1. hydroxylated α-Al2O3(0001), with 15.3 bridging OH per nm², then modified (OH replaced by Br: 0.7 per nm²), recoil ejection of Br from the surface, PKA: outermost Br with 1 Br–Al bond to the surface, E_PKA = 5.596 eV, direction: outward normal, cell: 1.37 nm², temperature: 0 K, one trajectory: r2SCAN molecular dynamics F_restoring on Br at t = 14.8 fs 0.60 eV/Å, F_restoring on Br at t = 28.3 fs 0.83 eV/Å, F_restoring on Br at t = 43.3 fs 0.93 eV/Å, F_restoring on Br at t = 58.3 fs 0.89 eV/Å, F_restoring on Br at t = 74.8 fs 0.76 eV/Å